Calculated properties

- ordered NbAs0.25P0.75 [Cc, #9], Cc order with 38% unlike pairs: r²SCAN (remark: doubtful: it includes the strain energy of another functional's geometry) total-energy difference E − E(ordered C2) -5.111 meV/atom
- ScInSi2O7 [C2/c]: LDA (remark: doubtful: it includes the strain energy of another functional's geometry) total-energy difference E − E(ordered C2) 0.096 meV/atom
- As1 Cd2 P3 Sn2 [Fmm2, #42]: r²SCAN total-energy difference E − E(ordered C2) 24.61 meV/atom
- Li2 Nb1 O6 Ta1 [C2/m, #12]: LDA total-energy difference E − E(ordered C2) -0.488 meV/atom
- YLuSi2O7 [C2/m]: HSE (remark: doubtful: it includes the strain energy of another functional's geometry) total-energy difference E − E(ordered C2) 0.038 meV/atom
- ordered Mg0.375Zn0.625O [Amm2, #38]: rigid-ion Morse (force field) total-energy difference E − E(ordered C2) 0.254 meV/atom
- Sc3InGa2N6 [C2/m], C2/m order with 40% unlike pairs: LAK (remark: doubtful: it includes the strain energy of another functional's geometry) total-energy difference E − E(ordered C2) -8.398 meV/atom
- Ag2 Ga2 S3 Se1 [P1, #1], P1 order with 58% unlike pairs: GGA-PBEsol total-energy difference E − E(ordered C2) 72.01 meV/atom